compound & symmetry & case & expt. & theory & remark & result \\
\hline
YAg2Pb2 & I4/mmm & - & - & WC & - & density of states within about 0.2 eV of the Fermi energy 0.373 states/eV per atom \\
Pd3Se2 & R32 & - & - & rev-vdW-DF2 & - & density of states within about 0.2 eV of the Fermi energy 0.401 states/eV per atom; shear modulus (VRH average) 29.62 GPa; E_Hill 80.53 GPa; C11 147.2 GPa; C12 98.29 GPa; C13 56.80 GPa \\
Ta3MoCo2Cu2 & P4mm & - & - & PBEsol+SOC & - & density of states within about 0.2 eV of the Fermi energy 0.917 states/eV per atom; largest single-site spin moment (m_max) 0.693 μB; highest atom-resolved orbital moment mL in absolute value 0.067 μB \\
Hf3TiCr2Si4 & Amm2 & +2% uniaxial strain along [100] & - & HSEsol+SOC & - & density of states within about 0.2 eV of the Fermi energy 0.247 states/eV per atom \\
Au2AgCu2In & P-6m2 & - & - & r2SCAN & - & density of states within about 0.2 eV of the Fermi energy 0.284 states/eV per atom \\
Zr3Nb3Ir2 & Pmm2 & +1.12% shear strain between [100] and [001] & - & r²SCAN+rVV10+SOC & - & density of states within about 0.2 eV of the Fermi energy 0.797 states/eV per atom \\
Li2Al & Cmcm & on the lattice of Ti2Al & - & LDA+SOC & doubtful: a control may not isolate what it is meant to, or may not be quite as described & density of states within about 0.2 eV of the Fermi energy 0.344 states/eV per atom \\
LiSc4Ir2 & R-3m & - & - & r2SCAN & - & density of states within about 0.2 eV of the Fermi energy 0.862 states/eV per atom; shear modulus (VRH average) 25.22 GPa; E_Hill 70.06 GPa; C11 134.6 GPa; C12 84.91 GPa; C13 93.51 GPa \\
PdCo3 & P63/mmc & spins parallel & - & PBEsol+SOC & - & density of states within about 0.2 eV of the Fermi energy 0.676 states/eV per atom; largest single-site spin moment (m_max) 1.776 μB; highest atom-resolved orbital moment mL in absolute value 0.075 μB \\
TaNiCo2 & P4/mmm & - & - & LDA & - & density of states within about 0.2 eV of the Fermi energy 0.903 states/eV per atom; mean magnitude of the group velocity on the Fermi surface 2.059 10⁵ m/s; spin polarisation in the vicinity of the Fermi level -20.69 %; largest single-site spin moment (m_max) 0.251 μB \\
ScPd2Cd & Fm-3m & - & - & LDA & - & density of states within about 0.2 eV of the Fermi energy 0.568 states/eV per atom; mean magnitude of the group velocity on the Fermi surface 6.292 10⁵ m/s; shear modulus (VRH average) 24.17 GPa; E_Hill 68.81 GPa; C11 152.8 GPa; C12 148.7 GPa \\
Pb2ZnSnTe4 & P4/mmm & - & - & r2SCAN & - & density of states within about 0.2 eV of the Fermi energy 0.137 states/eV per atom \\
Sc3Cu4 & I4/mmm & +1.6% biaxial strain in the (001) plane & - & HSE06 & - & density of states within about 0.2 eV of the Fermi energy 0.380 states/eV per atom; spin polarisation in the vicinity of the Fermi level 16.65 %; largest single-site spin moment (m_max) 0.314 μB; E_strain 3.350 meV atom⁻¹; average in-plane stress (tensile positive) 1.906 GPa \\
Fe6Al2O & Fm-3m & spins parallel & - & PBEsol+SOC & - & density of states within about 0.2 eV of the Fermi energy 1.202 states/eV per atom; largest single-site spin moment (m_max) 1.335 μB; highest atom-resolved orbital moment mL in absolute value 0.064 μB \\
Ba2HfTaO6 & P4/mmm & - & - & HSE06 & - & density of states within about 0.2 eV of the Fermi energy 0.195 states/eV per atom \\
HfTi2Ga4 & Immm & at 4 GPa & - & HISS & - & density of states within about 0.2 eV of the Fermi energy 0.314 states/eV per atom \\
RuCo3Ni3 & R3m & +2.25% biaxial strain in the (0001) plane, other dimensions held & - & r2SCAN & doubtful: the average over energy may be far from the value at the Fermi level itself, and can even change the other way & density of states within about 0.2 eV of the Fermi energy 1.139 states/eV per atom \\
MnPt2Ni3 & Pmmm & at 4 GPa & - & PBEsol & - & density of states within about 0.2 eV of the Fermi energy 1.570 states/eV per atom; spin polarisation in the vicinity of the Fermi level 9.26 %; largest single-site spin moment (m_max) 2.963 μB \\
YNiAl4Ge2 & R-3m & - & - & r2SCAN & - & density of states within about 0.2 eV of the Fermi energy 0.167 states/eV per atom \\
V3Ru2 & P4/mmm & - & - & PBEsol & - & density of states within about 0.2 eV of the Fermi energy 1.116 states/eV per atom \\
NaLaNb2O6 & P4/mmm & - & - & MS2 & - & density of states within about 0.2 eV of the Fermi energy 0.283 states/eV per atom \\
Fe3As & Pm-3m & - & - & LDA & - & density of states within about 0.2 eV of the Fermi energy 1.357 states/eV per atom; mean magnitude of the group velocity on the Fermi surface 2.274 10⁵ m/s; spin polarisation in the vicinity of the Fermi level -21.59 %; largest single-site spin moment (m_max) 2.337 μB \\
Heusler VCo2Si & - & - & - & PBEsol & - & density of states within about 0.2 eV of the Fermi energy 1.153 states/eV per atom; mean magnitude of the group velocity on the Fermi surface 1.816 10⁵ m/s; spin polarisation in the vicinity of the Fermi level 14.64 %; shear modulus (VRH average) 76.01 GPa; E_Hill 206.1 GPa; C11 277.6 GPa \\
ε-Ti2N & P42/mnm & +4.5% shear strain between [110] and [001] & - & PBEsol & - & density of states within about 0.2 eV of the Fermi energy 0.481 states/eV per atom; E_strain 11.38 meV atom⁻¹; shearing stress (τ) 6.686 GPa \\
AlB2-type MnB2 & P6/mmm & - & ordered moment 2.6 μB (for Mn, 77 K) & r²SCAN+SOC & not the ground state & density of states within about 0.2 eV of the Fermi energy 0.407 states/eV per atom; largest single-site spin moment (m_max) 2.925 μB; highest atom-resolved orbital moment mL in absolute value 0.005 μB \\
ScHf2VC4 & P2/m & -1.5% biaxial strain in the (010) plane & - & PBEsol & - & density of states within about 0.2 eV of the Fermi energy 0.193 states/eV per atom; E_strain 8.795 meV atom⁻¹; average in-plane stress (tensile positive) -8.477 GPa \\
Ti2Si & Cmcm & - & - & MGGAC & - & density of states within about 0.2 eV of the Fermi energy 0.852 states/eV per atom \\
PbRhO3 & P63/mmc & on the lattice of BaRhO3 & - & r2SCAN & - & density of states within about 0.2 eV of the Fermi energy 0.543 states/eV per atom \\
TiNiGe & P-62m & - & - & LDA & - & density of states within about 0.2 eV of the Fermi energy 0.684 states/eV per atom \\
Ti4MoGeSi2 & Imm2 & -1.2% biaxial strain in the (001) plane & - & PBEsol & - & density of states within about 0.2 eV of the Fermi energy 0.650 states/eV per atom; E_strain 2.391 meV atom⁻¹; average in-plane stress (tensile positive) -2.284 GPa \\
Zr2CoNiSi2 & C2/m & +1.5% uniaxial strain along [100], other dimensions held & - & OFR2 & - & density of states within about 0.2 eV of the Fermi energy 0.601 states/eV per atom \\
NbMnNi2 & I4/mmm & on the lattice of MoMnNi2 & - & OFR2 & - & density of states within about 0.2 eV of the Fermi energy 0.658 states/eV per atom; mean magnitude of the group velocity on the Fermi surface 3.799 10⁵ m/s; spin polarisation in the vicinity of the Fermi level -39.22 %; largest single-site spin moment (m_max) 2.367 μB \\